- CH3CH(CH2)O adsorbed on Si/Ti-terminated Ti5Si3(0001): RPBE//rev-vdW-DF2 (remark: the same calculation in rev-vdW-DF2 missed its lab check; the program warned about an electronic state; some starts fell apart, so it may be short-lived) formation energy w.r.t. CH4(g) + H2O(g) + H2(g) 1.74 eV
- gaseous Rh(iPr-amd)(CO), name: carbonyl(N,N'-diisopropylacetamidinato)rhodium: G0W0@ωB97X-D3(BJ)//ωB97X-D3(BJ) (remark: not checked against measurements) EB of occupied level 7 (numbered from the HOMO, degenerate levels grouped) 11.2 eV, EB of occupied level 8 (numbered from the HOMO, degenerate levels grouped) 11.6 eV, EB of occupied level 9 (numbered from the HOMO, degenerate levels grouped) 12.3 eV, EB of occupied level 10 (numbered from the HOMO, degenerate levels grouped) 12.5 eV, EB of occupied level 11 (numbered from the HOMO, degenerate levels grouped) 12.8 eV, EB of occupied level 12 (numbered from the HOMO, degenerate levels grouped) 12.9 eV
- reaction Al(CH3)* + H* → Al* + CH4* on Al/Cu-terminated η2-CuAl(001) (axes b < c < a): harmonic transition-state theory on r2SCAN+rVV10//rev-vdW-DF2 (remark: the same calculation in rev-vdW-DF2 missed its lab check on barriers; a lower minimum lies just before the saddle) log10 k_fwd (s⁻¹ per site, unit coverages) at 200 °C -0.8, log10 k_fwd (s⁻¹ per site, unit coverages) at 300 °C 1.6, log10 k_fwd (s⁻¹ per site, unit coverages) at 400 °C 3.2
- surface step CH3OH* → CH3* + OH* on Al-terminated ZrAl3(110) with the D0₂₃ structure: optB88-vdW//rev-vdW-DF2 (remark: not checked against measurements) reaction energy with each species adsorbed separately -1.86 eV
- anatase (TiO2), vanadium dopant on a Ti site, total spin moment of 1 μB in the +2 charge state and 0 μB in the +1 charge state: r2SCAN (remark: the same atoms are lower as another defect; one charge would lose its carrier to a band) ΔQ (+2/+1) 2.05 amu^½ Å, ΔR_max between charge states +2 and +1 0.15 Å
- elementary step Co(CO)3(NO)* ⟶ Co(CO)2(NO)* + CO* on CoSi2(111) (Si termination) precovered with 3.6 CO/nm², in-plane cell area 1.12 nm²: optB88-vdW//rev-vdW-DF2 (remark: the same calculation in rev-vdW-DF2 missed its lab check on clean surfaces' barriers; it binds differently on the clean surface; the clean surface's value is doubtful) TS energy shift, covered minus clean surface, gas-referenced -0.29 eV
- gas-phase reaction NbF5(NH3) → NbF5 + NH3: a collision-limit estimate on ωB97M-V//PBE0-D3(BJ) (remark: not checked against measurements) maximum possible log10 k∞ at 200 °C, k∞ in s⁻¹ 4.3, maximum possible log10 k∞ at 300 °C, k∞ in s⁻¹ 6.5, maximum possible log10 k∞ at 400 °C, k∞ in s⁻¹ 8.0
- O at the Σ7 (321)[-111] symmetric tilt grain boundary in fcc Ir, substituting for Ir, 3.62 solute atoms per nm²: PBEsol with spin–orbit coupling + Landauer transport (remark: the same calculation in r2SCAN missed its lab check on pure metals' clean boundaries; may not be converged) solute-induced increase in specific grain boundary resistance 0.092 fΩ m², Sharvin-corrected specific resistance 0.835 fΩ m², average reflection probability R 61.5 %, areal Landauer conductance 0.7360 ×10¹⁵ S/m²
- diamond cubic Si in Fd-3m, interstitial Cu, charge 0, spin 1/2, about Td symmetry, nucleus: Si with 4 Si at 2.36 Å, 7.09 Å from the atom with the most spin, mean of 12 alike: HSE06 (remark: probably depends on the cell's size; the isotropic part lacks core polarization) ²⁹Si principal hyperfine coupling constant (smallest in magnitude) -1.89 MHz, middle principal silicon-29 HFC value by magnitude -2.01 MHz, ²⁹Si principal hyperfine coupling constant of largest magnitude -2.59 MHz
- a-InZnO (In:Zn = 1:5), Zn atom (with a share of the trapped electrons; neighbours O at 1.96, 2.03 and 2.24 Å; nearest metal Zn at 2.52 Å; 1.94 Å from the defect) at an O vacancy holding one H (charge -1; as H on metal; the missing O was bonded to 1 In and 3 Zn; nearest metals Zn at 1.7 Å, Zn at 1.9 Å, In at 2.1 Å, Zn at 2.6 Å and Zn at 2.9 Å): r2SCAN (remark: such values missed their lab check; a learned potential made the glass; it may ionize in a larger cell; metals trap two of the electrons, and in HSE06 such forms are almost never as stable as charge +1) nuclear quadrupole coupling constant C_Q of ⁶⁷Zn 18.2 MHz, quadrupolar asymmetry 0.55
- HfO2:(Mg,Ta) in the polar Pca2₁ phase, on 3.12% and 6.25% of cation sites respectively, no applied stress, one quasirandom Hf29Ta2MgO64 supercell, lowest-energy route found for polarity inversion of 32 f.u., path unconstrained: PBEsol (remark: not checked against measurements) switching barrier Eb 54.9 meV per formula unit
- gaseous Hf(OMe)4(NMe3), name: tetramethoxo(trimethylamine)hafnium: binary-encounter-Bethe (BEB) theory on Hartree-Fock orbitals with an ωB97M-V threshold (remark: not checked against measurements) total electron-impact ionization cross section at the peak 32.1 Å², energy of the electron-impact ionisation cross-section maximum 82 eV
- H interstitial in amorphous In-Si-O (In:Si = 14:1), charge +1, hydroxyl O bonded to In at 2.19, 2.21 and 2.37 Å, next O at 1.67 Å from H: r2SCAN (remark: a learned potential made the glass; this method's wavenumbers just missed their lab check) harmonic ν(O-H) 3118 1/cm, bond length d(O-H) 0.995 Å, net Bader charge of H 0.61 e
- cubic C in Fd-3m, interstitial H in the core of the full 60° dislocation, Burgers vector 1/2⟨110⟩, line along ⟨110⟩, glide plane (111), core structure: glide set, with a 5/7 ring and its core atoms paired along the line, one defect per 10.1 Å of line: r2SCAN d_min(H–X) in bulk, X = any neighboring atom, charge state 0 1.13 Å, Lowdin charge of H, bulk defect in charge state 0 0.22 e, Hirshfeld moment on the H atom in the bulk crystal (q = 0) 0.04 Bohr magnetons, V_rel in bulk (charge state 0) 5.0 Å^3
- the reaction W((CH3)3CN)2(N(CH3)2)2(g) + 12 HCOOH(g) → W(s) + 24 CO(g) + 27 H2(g) + 2 N2(g): r2SCAN+rVV10//rev-vdW-DF2 (remark: this method missed its lab check, putting depositions too far uphill) electronic reaction energy ΔEr 39.03 eV, thermodynamic driving force as ΔG of reaction at 200 °C, each gas at 1 bar 6.28 eV, thermodynamic driving force as ΔG of reaction at 300 °C, each gas at 1 bar 0.87 eV, thermodynamic driving force as ΔG of reaction at 400 °C, each gas at 1 bar -4.58 eV
- α-cristobalite SiO2(101) surface with 4.9 single silanol groups per nm², band of the Si-O stretch of OH bonded to Si (mixed with the bend of OH bonded to Si; motion of the slab's own bonds; 5 modes per cell) at the reacting site before the step O-SiMe3* + HfCl4 → O-HfCl3* + SiMe3Cl (earlier: SiMe3(NMe2) binds at O-H and loses NMe2 as HNMe2), in-plane cell area of 1.6 nm²: r2SCAN+rVV10 (remark: such values missed their lab check in r2SCAN+rVV10) lowest harmonic frequency in the band 894 1/cm, harmonic vibrational frequency of the band's highest mode 976 1/cm
- hydroxylated monoclinic HfO2(-111), with 2.3 terminal OH and 2.3 bridging OH per nm², band of the Si-C stretch of CH2 bonded to C and Si (one mode per cell) at the reacting site after the step O-H* + Si(nPr)Cl3 → O-Si(nPr)Cl2* + HCl, 1.3 nm² cell: r2SCAN+rVV10 (remark: not checked against measurements; the product may have lower forms) IR band intensity per simulation cell (electric field along the surface normal) 15 km/mol
- a-HfO2 on a-In2O3, O atom (bonded to 2 In at 2.13 to 2.15 Å and 2 Hf at 2.18 to 2.25 Å; 2.3 Å from the defect's centre; 0.3 Å into the amorphous In2O3 from the interface) at an O vacancy (charge +2; 1.3 Å into the amorphous In2O3 from the interface) in a stack: PBEsol ΔSCF on HSE06 geometries (remark: atoms' shifts narrowly missed their lab check; one small model of the interface; includes a wider rearrangement of the stack) O 1s XPS peak shift toward higher binding energy from the average position inside the amorphous In2O3 before the defect is introduced 0.71 eV, initial-state component of the O 1s binding-energy shift, referenced to the average peak position inside the pristine a-In2O3 0.49 eV, ΔBE(O 1s), final-state component, w.r.t. avg. BE inside defect-free a-In2O3 0.22 eV
- hexagonal GaN, interstitial Be atom paired with a Mn dopant on a Ga site, charge +1, Cs symmetry, local vibrational mode: the 6th highest of 7, in a phonon gap: r2SCAN KE(N)/KE(mode) for N at 1.66 Å from defect Be (higher ratio of 2 such atoms) 0.36, kinetic energy distribution (KED) fraction for the more weakly contributing of 2 N atoms located 1.66 Å from the defect Be 0.34, fraction of the mode's kinetic energy localized on the defect's Be atom 0.11, kinetic energy distribution (KED) fraction for one gallium atom 2.26 Å from the defect's beryllium 0.05, kinetic energy distribution (KED) fraction for one gallium atom 2.27 Å from the defect's beryllium 0.05
- NiSi in Pnma, dissolved Ca, rich limits set by the pure elements or spontaneous vacancies, ignoring other compounds: optB86b-vdW on r2SCAN geometries (remark: the same calculation in r2SCAN missed its lab check; this route is in doubt) equilibrium activation energy for diffusion by the Si vacancy mechanism, relative to its most stable site (Ni-rich limit) 1.57 eV, activation energy for Si-vacancy-mediated diffusion at equilibrium under Si-rich conditions, referenced to the most stable site 2.55 eV
- amorphous In-Zn oxide (In:Zn = 5:1), O atom (bonded to 2 In and 1 Zn at 1.89 to 2.12 Å), defect-free, quenched sample 5: LAK on r2SCAN geometries (remark: such values missed their lab check; a learned potential made the glass) ¹⁷O QCC (C_Q) 4.52 MHz
- clean (0001) surface of cobalt, C atom (bonded to 3 H and C; 2.7 Å above the adsorbate-free surface's top heavy atom) of intact adsorbed AlEt3, surface concentration Γ = 1.19 nm⁻²: r2SCAN ΔSCF on r2SCAN+rVV10 geometries (remark: its lab check passed, but had no case like this; partly dissociated, with a bond stretched by over 18%; at best metastable, as a reacted form is lower) C 1s core-level binding energy (CLBE, Fermi-level reference, aligned to one measured peak) 284.35 eV
- 4H-SiC, C interstitial paired with a S dopant on a C site, 4H polytype, charge +1, spin 1/2, on the hexagonal site of C, about C1 symmetry, nucleus: C with 4 Si at 1.86 to 1.89 Å, 2.91 Å from the atom with the most spin: PBEsol on HSE06 geometries A_iso(¹³C) 21.9 MHz, dipolar part of the ¹³C hyperfine interaction, (A∥ − A_iso)/2 2.71 MHz, Voronoi spin population of the atom 0.027 electrons
- monoclinic Al7BN8 in Cm, C dopant on a N site, ordered alloy, 2a site coordinated by 1 B and 3 Al at an average distance of 1.83 Å: HSE06 (remark: an unsure finite-size correction; the host's gap may be too narrow; not checked against measurements) (+5/+3) thermodynamic transition level above the valence band edge 0.43 eV, (+5/+3) thermodynamic transition level below the conduction band edge 4.62 eV
- m-ZrO2, Fe dopant on a Zr site, charge state -1, 5 unpaired electrons, free-carrier scattering neglected, defect concentration 1 × 10²⁰ cm⁻³, directionally averaged: HSE06 (partly with r2SCAN force constants) + T-matrix and Boltzmann transport (remark: the same calculation in r2SCAN missed its lab check on dopants that give free carriers; the defect's scattering is probably a little low; leaves out scattering by the defect's spin or reorientation; the host's anharmonic force constants fit less well than usual) thermal conductivity (lattice part, 200 K) 13.5 W m⁻¹ K⁻¹, thermal conductivity (lattice part, 400 K) 7.12 W m⁻¹ K⁻¹, thermal conductivity (lattice part, 600 K) 5.07 W m⁻¹ K⁻¹
- clean GaP(110), reaction AsH2C(CH3)3(g) → AsHC(CH3)3* + H* (dissociative adsorption; AsHC(CH3)3 goes to the Ga atom and H to the P atom) at two bonded surface atoms (bare Ga and bare P), 1.25 nm² cell: r2SCAN+rVV10 transition-state shift in the cell's outward dipole with respect to the surface before the reaction step 0.46 e Å, change in the outward cell dipole on forming the adsorbed products, relative to the surface before the step 0.18 e Å
- gaseous SnFBr3, name: tribromofluorotin: binary-encounter-Bethe (BEB) theory on G0W0 levels//ωB97X-D3(BJ) (remark: not checked against measurements) energy of the electron-impact ionisation cross-section maximum 67 eV
- 2H-AlN, K dopant on an Al site, total spin moment of 0 μB in the 0 charge state and 1 μB in the -1 charge state: DD-r2SCAN (remark: the spin is unsure; may be a broken-symmetry spin state; such barriers missed their lab check, and real ones can be far lower) Marcus hole-capture barrier, q = -1 0.47 eV
- amorphous In-Ga-Zn oxide (In:Ga:Zn = 1:1:4), O atom (neighbours Ga at 1.90 Å (which has 4 O), Ga at 1.93 Å (4 O), Zn at 2.04 Å (4 O), In at 2.33 Å (5 O); 3.16 Å from the defect) at an O vacancy (charge 0; the missing O was bonded to 2 In and 2 Zn; nearest metals In at 1.5 Å, Zn at 1.8 Å, Zn at 2.2 Å, Ga at 3.0 Å and In at 3.1 Å): LAK ΔSCF on r2SCAN geometries (remark: not checked against measurements; a learned potential made the glass) O 1s chemical shift in binding energy, referenced to the average of all O sites in the defect-free film 0.73 eV
- tetragonal HfO2:Sr,Ta (P42/nmc, 6.25% Sr and 12.5% Ta relative to all cations), cell and ions relaxed to zero stress, single Hf26Ta4Sr2O64 SQS cell: r2SCAN+rVV10 (remark: this method missed its lab check; the tetragonal cell is distorted, and is tetragonal only on average) mean static dielectric constant at fixed strain 27.3, smallest principal static relative permittivity, strain-clamped 24.5, intermediate principal value of the clamped static dielectric tensor 27.2, largest principal static relative permittivity ε^S 30.2
- single In adatom at a triangular-microfacet step edge (B step) on the (111) face of Rh: transition-state theory on r2SCAN+rVV10 with PBEsol's prefactor (remark: this method missed its lab check on barriers; the slab's magnetism may be an artefact; the prefactor is assumed, and may be tenfold off) per-path rate constant for interlayer exchange down the step at 25 °C 58 s⁻¹, per-path rate constant for interlayer exchange down the step at 100 °C 6900 s⁻¹, per-path rate constant for interlayer exchange down the step at 250 °C 1.6e+06 s⁻¹, per-path rate constant for interlayer exchange down the step at 400 °C 3.3e+07 s⁻¹
- zircon-type ZrSiO4, interstitial H atom paired with a La dopant on a Zr site, q = 0: r2SCAN (remark: such values missed their lab check) initial-state O 1s core-level binding energy shift relative to the pristine crystal for an atom 3.1 Å from the defect center -0.44 eV, initial-state O 1s core-level binding energy shift relative to the pristine crystal for an atom 3.2 Å from the defect center 0.16 eV, initial-state O 1s core-level binding energy shift relative to the pristine crystal for an atom 3.3 Å from the defect center -0.32 eV, initial-state O 1s core-level binding energy shift relative to the pristine crystal for an atom 3.4 Å from the defect center -0.48 eV, initial-state O 1s core-level binding energy shift relative to the pristine crystal for an atom 3.6 Å from the defect center 0.05 eV, initial-state O 1s core-level binding energy shift relative to the pristine crystal for an atom 3.8 Å from the defect center -0.32 eV